Simulation summary

Formula; Symmetry; Method; Remark; Result; experiment
cubic SnMg2; -; HSE06 hybrid DFT; -; calculated band gap 0.20 eV; band gap 0.21 eV (antifluorite, 298 K)
PbAg2Cs3Br9; P-3m1; r²SCAN+rVV10; -; "permittivity at 633 nm (ε1) 1.6; permittivity at 633 nm (ε2) 1.1"; -
Y8Sb3Te4; C2/m; r²SCAN+rVV10; -; calculated band gap 0.00 eV; -
WNiO4; P2_1/c; r²SCAN+U; -; elastic constant (C46) -54.8 GPa; -
IrLu3; Pnma; r2SCAN meta-GGA; -; energy of formation -0.66 eV/atom; -
AgAsO3; R-3; HSE06 hybrid DFT; -; calculated band gap 2.21 eV; -
FeAcN2; P3_121; r²SCAN+SOC; -; "magnetic anisotropy constant -0.31 MJ/m³; magnetic anisotropy energy -0.12 meV per magnetic atom"; -
PrPS4; I4_1/acd; HSE06 hybrid DFT; 4f levels left out; calculated least direct gap 3.35 eV; -
Zr2Au3Al; Fmmm; r2SCAN meta-GGA; -; "states at the Fermi level per eV per atom of its element (Zr 4d) 0.90; states at the Fermi level per eV per atom of its element (Au 5d) 0.091; states at the Fermi level per eV per atom of its element (Al 3p) 0.38"; -
Pt4Pd4Hf; I4/mmm; r2SCAN meta-GGA; -; "colour CIELAB (L*) 81; colour CIELAB (a*) 1; colour CIELAB (b*) 3; colour CIELAB (C*) 4"; -
CrSe2; P-3m1; r²SCAN+rVV10; -; "resistivity times mean free path along worst axis 24.4 ×10⁻¹⁶ Ω m²; spin polarisation of current 35 %"; -
K5CsI6; C2/m; r²SCAN+rVV10; -; "mean Bader basin volume (Cs) 40.1 Å³; mean Bader basin volume (K) 23.4 Å³; mean Bader basin volume (I) 63.6 Å³"; -
Ir2BaP2; P3_221; r2SCAN meta-GGA; -; distance to the next valence band 0.27 eV; -
ZnPaBaP3; P2_1/m; r²SCAN+rVV10; -; mean electron mass 0.79 m_e; -
AlGaTl2S4; I-4; r²SCAN shifted to the HSE06 gap+SOC; -; "refractive index at 589 nm (across c) 2.81; refractive index at 589 nm (along c) 2.56"; -
InMnY3S7; P6_3; r2SCAN meta-GGA; -; mean spins with what they induce (Mn) 4.93 μB; -
AlGa3Ni6; P2_1/m; r2SCAN meta-GGA; -; "states at the Fermi level per eV per atom of its element (Ni 3d) 0.70; states at the Fermi level per eV per atom of its element (Ga 4s) 0.049; states at the Fermi level per eV per atom of its element (Ga 4p) 0.26; states at the Fermi level per eV per atom of its element (Al 3p) 0.28"; -
Cu5SiSb; P4/mmm; r2SCAN meta-GGA; -; states at the Fermi level 0.23 per eV per atom; -
C24H36N2O4S2; P-1; r²SCAN+rVV10; -; volume 8.7 Å³/atom; -
InZr3Hf4; Immm; r2SCAN meta-GGA; -; "nearest neighbours (Hf–Hf) 3.14 Å; nearest neighbours (Hf–Zr) 3.14 Å; nearest neighbours (Zr–In) 3.14 Å"; -
AgYCs2At6; Fm-3m; r²SCAN+rVV10; -; "electrons per atom (filled shells, Cs 5p) 6.0; band centre from the valence band top (filled shells, Cs 5p) -8.00 eV; electrons per atom (filled shells, Y 4d) 1.8; band centre from the valence band top (filled shells, Y 4d) -2.12 eV; electrons per atom (filled shells, Ag 4d) 9.9; band centre from the valence band top (filled shells, Ag 4d) -3.08 eV"; -
TcSr2H6; Fm-3m; r2SCAN meta-GGA; -; volume 12.6 Å³/atom; -
HgCeCsBr6; P312; r²SCAN+rVV10; -; mean electron mass 1.10 m_e; -
AgRbH2Cl4; I222; HSE06 hybrid DFT; -; calculated band gap 4.80 eV; -
Y5Al; P4/mmm; r2SCAN meta-GGA; -; "mean Bader basin volume (Y) 28.7 Å³; mean Bader basin volume (Al) 34.6 Å³"; -
CeMoN3; Pnma; r2SCAN meta-GGA; -; "unscreened plasma energy of free electrons 3.07 eV; least unscreened plasma energy over polarisations 2.91 eV; lowest plasmon 13.80 eV; sunlight absorbed by an opaque piece 54 %; daylight through a 10 nm film 29 %; width of hyperbolic range 0.00 eV"; -
PtRhNiW; I-4m2; r2SCAN meta-GGA; -; "electrons per atom (filled shells, W 5d) 4.8; band centre from the Fermi level (filled shells, W 5d) -3.60 eV; electrons per atom (filled shells, Ni 3d) 8.8; band centre from the Fermi level (filled shells, Ni 3d) -1.77 eV; electrons per atom (filled shells, Rh 4d) 8.2; band centre from the Fermi level (filled shells, Rh 4d) -3.30 eV"; -
FrIBr2; R-3m; r²SCAN+rVV10; -; "electron density of states mass 2.1 m_e; effective density of conduction states at 300 K 7.6e+19 per cm³; distance to the next conduction band 3.23 eV; hole mass 1.6 m_e; hole density of states mass 4.0 m_e; effective density of valence states at 300 K 2e+20 per cm³"; -
Y3Co4Al4; I-43m; r2SCAN meta-GGA; -; net moment 0.00 μB/atom; -
GaIrYCa; Amm2; r2SCAN meta-GGA; -; "field gradient Vzz (Ca) -2.15 ×10²¹ V/m²; field gradient's asymmetry (Ca) 0.19; quadrupole coupling size (Ca) 2.12 MHz; highest NQR line (Ca) 0.453 MHz; field gradient Vzz (Y) -6.39 ×10²¹ V/m²; field gradient's asymmetry (Y) 0.72"; -
In3Sr; P6_3/mmc; r2SCAN meta-GGA; -; "width of hyperbolic range 0.00 eV; mean interband ε2 from 800 to 2500 nm 44"; -
CeCm(PO4)2; I-4m2; r²SCAN+U; -; "energy above hull 24 meV/atom; density 6.04 g/cm³; net moment 6 μB per formula unit"; -